Computed values

At the r2SCAN level, the Mo-Ni compound MoNi5 (#189) shows a volume of 11.2 Å³/atom.